First-principles data

| crystal | symmetry | system | functional | remark | result |
|---|---|---|---|---|---|
| Si substituting for Al at the Σ5 (310)[001] symmetric tilt grain boundary in θ-CuAl2 | - | boundary loaded with 1.1 solute atoms per nm² | r²SCAN | not checked against measurements; may include another fault beside the boundary | E_seg at the most stable site vs. the same site type in bulk CuAl₂ (negative if bound) -0.22 eV |
| gas-phase dissociative ionization e⁻ + Ti(NHtBu)(OMe)3 → Ti(OMe)3⁺ + NHtBu + 2 e⁻ | - | - | B2GP-PLYP-D3(BJ)//ωB97X-D3(BJ) | not checked against measurements | minimum energy thermochemically required for the reaction at 0 K 9.85 eV |
| baddeleyite (zirconia) | - | Oᵢ-Hf_{Zr} pair, charge +1, spin 1/2, about C1 symmetry, nucleus: O with 1 O at 1.37 Å, 2 Zr at 2.19 to 2.58 Å and 1 Hf at 2.81 Å, part of the defect and with the most spin | PBEsol on HSE06 geometries | this charge is never the stable one | isotropic part of the ¹⁷O hyperfine tensor -20.9 MHz; electron–nuclear dipolar coupling constant T for ¹⁷O (A∥ = A_iso + 2T) -82.9 MHz; net spin within the atom's Voronoi cell 0.457 electrons |
| chd adsorbed on Mo(110) precovered with 5.3 Br per nm² | - | 1.12 nm² cell, chd: 1,3-cyclohexadiene | rev-vdW-DF2 | this method missed its lab check on clean surfaces; the layer rearranges into a higher form than its reference, and a lower one may exist | adsorption energy (negative values indicate binding) -1.41 eV; change in adsorption energy relative to the clean surface (positive = weaker binding) 1.26 eV |
| a single Cu adatom at an A step (with a square microfacet) of Re(0001) | - | - | transition-state theory on r2SCAN+rVV10 | this method missed its lab check on barriers | per-path rate constant for interlayer hopping down the step at 25 °C 1.2e+06 s⁻¹; per-path rate constant for interlayer hopping down the step at 100 °C 2.2e+07 s⁻¹; per-path rate constant for interlayer hopping down the step at 250 °C 6.1e+08 s⁻¹; per-path rate constant for interlayer hopping down the step at 400 °C 3.9e+09 s⁻¹ |
| Al(CH₃)₂Cl_ad → Al(CH₃)Cl_ad + CH₃_ad on Br-precovered Al₃Ti(110) (Al-term., 8.6 Br_ad/nm²) | - | 1.4 nm² surface supercell | harmonic transition-state theory on r2SCAN+rVV10//rev-vdW-DF2 | the same calculation in rev-vdW-DF2 missed its lab check on clean surfaces' barriers; the surface itself rearranges; the layer rearranges into a lower form than its reference; the layer has a lower arrangement that the search missed; counts from the reactant's rearranged layer; the top may be too high, as its layer is in a higher form than the reactant's; may include a further rebuilding of the surface; a lower path, on which other bonds change too, may exist; only an estimate, as no saddle converged; may be too fast, as any rise to the separated fragments isn't counted | log10 of the forward rate constant in s⁻¹ at 200 °C -33.5; log10 of the forward rate constant in s⁻¹ at 300 °C -25.7; log10 of the forward rate constant in s⁻¹ at 400 °C -20.2 |
| zinc-blende gallium arsenide | F-43m | Mn_{Ga}, charge 0, spin 2, about C3v symmetry, nucleus: As with 4 Ga at 2.44 to 2.45 Å, 6.21 Å from the atom with the most spin, mean of 6 alike | DD-PBE0 on HSE06 geometries | the isotropic part lacks core polarization | isotropic hyperfine coupling to arsenic-75 6.14 MHz; axial hyperfine interaction parameter b for ⁷⁵As (where A∥ = a + 2b) 0.61 MHz |
| Ir | Fm-3m | F-O pair (F off-centre on a vacant Ir site and O off-centre on a vacant Ir site), 108-site supercell, 2.69 Å apart, on lattice sites 3.85 Å apart, sharing 2 host neighbours, F beside 3 Ir, O beside 3 Ir | RPBE on rescaled r2SCAN geometries | the same calculation in r2SCAN missed its lab check on indium's pairs in Cu and Ag; may include binding to the vacancies beside the guests; the interaction reaches far, so further shells and periodic images may matter | pair binding energy (positive when binding is favorable) 0.187 eV |
| gas-phase ligand exchange MgCp2 + AlH3 → MgHCp + AlH2Cp | - | - | collision-limit rate theory on ωB97M-V//ωB97X-D3(BJ) | not checked against measurements; no saddle was found, and the real rate may be far lower | log10 rate constant (upper bound, cm3 molecule-1 s-1, 100 °C, high-P limit) -14.9; log10 rate constant (upper bound, cm3 molecule-1 s-1, 200 °C, high-P limit) -13.3; log10 rate constant (upper bound, cm3 molecule-1 s-1, 300 °C, high-P limit) -12.2; log10 rate constant (upper bound, cm3 molecule-1 s-1, 400 °C, high-P limit) -11.5 |
| hafnium carbide | Fm-3m | vacancy-mediated In diffusion, substitutional on the C site, paired with V_C | optB86b-vdW on r2SCAN geometries | the same calculation in r2SCAN missed its lab check | activation energy for diffusion with a frozen-in vacancy concentration 3.54 eV |
| Ni2Si | Pnma | randomly placed interstitial C atoms, 6.2 per 100 lattice sites | PBEsol | - | typical nearest-neighbour C–C separation 4.31 Å; typical nearest-neighbor distance from C to Si 1.84 Å; typical nearest-neighbor distance from C to Ni 1.92 Å; typical nearest-neighbour Si–Si separation 3.03 Å; typical nearest-neighbor distance from Si to Ni 2.28 Å; typical nearest-neighbour Ni–Ni separation 2.53 Å |
| Hf₀.₅Zr₀.₅O₂:(Sr,W) in the polar Pca2₁ phase, on 6.25% and 6.25% of cation sites respectively | - | zero external stress, one special quasi-random Hf₁₄Zr₁₄Sr₂W₂O₆₄ cell, domain-wall-free switching with interchange of the spacer and polar layers | LDA | not checked against measurements | polarisation switching barrier 30.1 meV per formula unit; energy difference between the reversed and initial states at fixed dopant positions -6.4 meV per formula unit; Ps along c (ΔP/2) 55.3 μC/cm² |
| niobium trialuminide | I4/mmm | Zn_{Nb} | r²SCAN | not checked against measurements | Zn impurity formation energy, referenced to bulk Zn and bulk Nb 3.25 eV |
| Al vacancy near the Si₃N₄/Al₀.₂₅Ga₀.₇₅N interface, polar faces of Al₀.₂₅Ga₀.₇₅N | - | 3.2 Å deep in Al₀.₂₅Ga₀.₇₅N, measured from interface 1 (metal-polar (0001) face of Al₀.₂₅Ga₀.₇₅N against Si₃N₄), 4 N neighbours | HSE06 | one site in one model; the defect moves or rebonds away from this site; this method missed its lab check | defect level (-1/-2) above EV of a-Si₃N₄ 1.04 eV; (-1/-2) charge transition level below the CBM of amorphous Si₃N₄ 3.40 eV |
| the sublimation Tl4(OtBu)4(s) → Tl4(OtBu)4(g) | - | molecular crystal, space group P-43n, 8 formula units per primitive cell | r2SCAN-D4//rev-vdW-DF2 | the same calculation in rev-vdW-DF2 missed its lab check on differences between like compounds | ΔE_sub (static, no vibrations) 109.8 kJ/mol; molar enthalpy of sublimation at T = 298 K, taken as the electronic sublimation energy minus 2RT 104.9 kJ/mol; static sublimation energy (D4 dispersion term only) 88.5 kJ/mol |
| La on Hf's site in a stack of monoclinic HfO2(010) between Mo(110) electrodes | - | 8.0 Å from the electrode's outer plane at interface 1, in the monoclinic HfO2, at a site bonded to 7 O, 9.4×10¹³ per cm² | LAK | one site in one model | charge state at the electrode Fermi level -1 e; Bader electrons gained by the electrode from the defect -0.26; charge state of the La atom by Bader charge partitioning 2.17 e |
| amorphous Al₂O₃ film on amorphous In₃GaZn₂O₈ | - | Zn atom (bonded to 4 O at 1.87 to 2.01 Å; 2.2 Å from the defect's centre; 2.6 Å into the amorphous In3GaZn2O8 from the interface) at an O vacancy (charge +2; 1.1 Å into the amorphous In3GaZn2O8 from the interface) in a stack | r2SCAN ΔSCF on HSE06 geometries | atoms' shifts narrowly missed their lab check; one small model of the interface; includes a wider rearrangement of the stack | EB − ⟨EB⟩ for Zn 2p (average taken inside the amorphous In₃GaZn₂O₈ without the defect) 0.74 eV |
| 4H-silicon carbide | P6₃mc | Tc_{Si}, 4H polytype, charge -1, on the Si site with 4 C at 1.89 to 1.90 Å, atom: Si with 4 C at 1.83 to 1.90 Å, 3.1 Å from the defect | PBEsol ΔSCF on r2SCAN geometries | such values missed their lab check; the frozen core may make Si's shifts 10 to 20% too large | ΔEB(Si 2p) relative to the same site in the perfect lattice -0.58 eV; Si 2p core-level binding energy shift relative to the average over Si sites in the perfect crystal -0.60 eV |
| InP (F-43m) with Mn on 3.12% of the In sites (6.1×10²⁰ cm⁻³) | - | periodic array of neutral dopants, at the undoped r2SCAN+rVV10 lattice, site symmetry -43m, no spin-orbit coupling | TASK on r2SCAN geometries | the same calculation in HSE06 missed its lab check | doping-induced increase in optical bandgap 0.136 eV; optical (conductivity) effective mass of holes 0.547 m₀; bare plasma energy 1.24 eV |
| TiN | Fm-3m | ordered alloy with O on 1 of 8 N sites, neutral Ti8N7O cell of symmetry Fm-3m, in tension along [100], other stresses relaxed | r²SCAN | - | transverse strain perpendicular to the loading direction and to [010] at 1% tensile strain -0.2 %; transverse strain perpendicular to the loading direction and to [010] at 2.5% tensile strain -0.4 %; transverse strain perpendicular to the loading direction and to [010] at 5% tensile strain -0.9 %; transverse strain perpendicular to the loading direction and to [010] at 7.5% tensile strain -1.3 %; transverse strain perpendicular to the loading direction and to [010] at 10% tensile strain -1.6 %; transverse strain perpendicular to the loading direction and to [010] at 11.2% tensile strain -1.8 % |
| CH₂CHCH₂* → CH₂CHCH* + H* on Al/Rh-terminated RhAl(110) with 5.9 preadsorbed AlCl per nm² | - | 1.01 nm² surface supercell | rev-vdW-DF2 | this method missed its lab check on clean surfaces' barriers; a lower path, on which other bonds change too, may exist; only an estimate, as no saddle converged | difference in gas-referenced transition-state energy between the covered and clean surfaces (covered − clean) 1.71 eV |
| CaO | Fm-3m | in shear on (111) along [11-2], other stresses relaxed | r²SCAN | past the first instability in r2SCAN | true (Cauchy) shear stress when sheared by 21% 16.4 GPa; true (Cauchy) shear stress when sheared by 24.5% 18.2 GPa; true (Cauchy) shear stress when sheared by 28% 19.7 GPa; true (Cauchy) shear stress when sheared by 31.5% 20.8 GPa; true (Cauchy) shear stress when sheared by 35% 21.7 GPa; true (Cauchy) shear stress when sheared by 38.5% 22.2 GPa |
| ferroelectric Pca2_1 ZrO₂(001) film sandwiched between Mo(110) electrodes under short-circuit conditions | - | 8 cation planes thick, bcc Mo strained to fit the film, abrupt single-domain model, polarization counted from cubic fluorite, with 1/2 O removed for each outermost cation at its top interface, polarized toward the top interface, planes counted from the interface that the polarization points away from | r2SCAN+rVV10 | not checked against measurements | out-of-plane polar off-centering of cations relative to anions in cation plane 2 0.25 Å; out-of-plane polar off-centering of cations relative to anions in cation plane 3 0.27 Å; out-of-plane polar off-centering of cations relative to anions in cation plane 4 0.27 Å; out-of-plane polar off-centering of cations relative to anions in cation plane 5 0.27 Å; out-of-plane polar off-centering of cations relative to anions in cation plane 6 0.28 Å; out-of-plane polar off-centering of cations relative to anions in cation plane 7 0.27 Å |
| amorphous In-Zn mixed oxide with a molar In-to-Zn ratio of 2:1 | - | O atom (bonded to 3 In and 1 Zn; 3.34 Å from the defect) at an O vacancy (charge 0; the missing O was bonded to 3 In; nearest metals In at 1.9 Å, In at 2.0 Å, In at 2.5 Å, Zn at 3.0 Å and Zn at 3.1 Å) | r²SCAN | such values missed their lab check; a learned potential made the glass | C_Q(¹⁷O) 3.41 MHz; EFG asymmetry parameter η 0.59 |
| gas-phase dissociation TiCl4(py)⁺ → TiCl3(py) + Cl⁺ | - | py: pyridine | ωB97M-V//ωB97X-D3(BJ) | not checked against measurements | dissociation energy D_0 6.41 eV |
| OH-terminated amorphous SiO₂ (4.1 OH nm⁻²) | - | C atom (in a molecule with no bond to the surface; bonded to O and 3 C) of intact adsorbed tBuOH, surface coverage 0.69 nm⁻² | PBEsol ΔSCF on r2SCAN+rVV10 geometries | its lab check passed, but had no case like this; one small patch, and a learned potential made the glass; the surface is metastable, as it has a lower form | C 1s BE (vs. E_vac of the adsorbate-free surface, one-point calibration to experiment) 292.37 eV |
| fluorinated α-Al₂O₃(1-102) surface with terminal and bridging F densities of 8.2 and 8.2 per nm² | - | Cl atom (bonded to Al of the surface) of reacted HfCl4 (split into Cl3Hf (on F) and Cl (on Al)), surface coverage 0.82 nm⁻² | HSE06 ΔSCF on r2SCAN+rVV10 geometries | not checked against measurements; the surface is metastable, as it has a lower form; other products may be lower | Cl 2p3/2 binding energy shift relative to Cl bonded to Hf in gas-phase HfCl₄ 1.73 eV |
| AlGaS₂Se in a single α-In₂Se₃-type layer with bottom-up stacking S, Al, Se, Ga, S | - | the polar form is the one with its fourfold metal below, in a form with sixfold metals and the middle anion off-centre, on its own relaxed lattice | r2SCAN+rVV10 | not checked against measurements | energy relative to the polar form -96.37 meV per 5-atom cell |
| wurtzite zinc oxide | - | P_{O}, total magnetic moment 1 μB for q = +4 and 0 μB for q = +3 | r²SCAN | it has rearranged away from the named sites; one charge is never the lowest (negative U); the same atoms are lower as another defect; an unsure charge correction; one charge would lose its carrier to a band | total mass-weighted distortion ΔQ (+4/+3) 9.96 amu^½ Å; ΔR_max between charge states +4 and +3 1.05 Å |
| NH₃* → NH₂* + H* on Ru(0001) precovered with 1.3 hfac nm⁻² | - | 1.59 nm² cell, hfac: hexafluoroacetylacetonate | rev-vdW-DF2 | this method missed its lab check on clean surfaces' barriers | activation energy from the adsorbed reactant 1.56 eV; Ea of the reverse step, with the products adsorbed apart as the reference 1.32 eV |
| otherwise hydrogen-covered silicon (110) face | - | band of the Si-Si stretch of SiH3 bonded to Si (mixed with the motion of the slab's own bonds; one mode per cell) at the reacting site after the step Si2H6(g) → SiH3* + SiH3* (at two bonded surface atoms (bare Si and bare Ge)), 1.3 nm² supercell | r2SCAN+rVV10 | the product may have lower forms; less sure, as it couples to atoms that were held | harmonic normal-mode frequency 452 cm-1; harmonic band position after H → D exchange 448 cm-1 |
| gaseous SiCpF2 | - | name: (cyclopentadienyl)difluorosilicon | CCSD(T)//ωB97X-D3(BJ) | not checked against measurements | EA (adiabatic) 2.22 eV; vertical electron detachment energy of the anion 3.07 eV |